trigonal bismuth palladium telluride (BiPd2Te3) in P-3m1, (0001) slab by the study of adsorption in BEEF-vdW (on RPBE's structures) -> spread of the adsorption energy of H over BEEF-vdW's ensemble 0.12 eV, spread of the adsorption energy of S over BEEF-vdW's ensemble 0.18 eV, spread of the adsorption energy of H less that of S over BEEF-vdW's ensemble 0.13 eV
tetragonal In2SbAs in P-4m2, vanadium substituting for In by the study of a defect (r²SCAN+rVV10, against HSE06's band edges) -> defect's formation energy in mid-gap, under the growth that favours it 1.47 eV
hexagonal holmium iron germanide (HoFe3Ge2) in P63/mmc by DFT (r2SCAN) -> energy of formation -0.4 eV per atom
monoclinic LaYO2(O2) in Cm by DFT (r2SCAN) -> calculated least direct gap 4.33 eV
monoclinic silver palladium zirconium fluoride (AgPdZr2F11) in C2/m by hybrid DFT (HSE06) -> calculated least direct gap 3.16 eV
triclinic mercury cadmium molybdenum telluride (Hg8Cd3MoTe12) in P1 by r²SCAN+rVV10 -> volume 34 Å³ per atom
monoclinic gallium aluminum chromium nitride (Ga7Al24CrN32) in Cm, (100) slab by DFT (r2SCAN) -> surface energy 2.1 J/m²
rhombohedral manganese indium chloride (Mn3In2Cl8) in R-3m by r²SCAN+U+rVV10 -> volume 27 Å³ per atom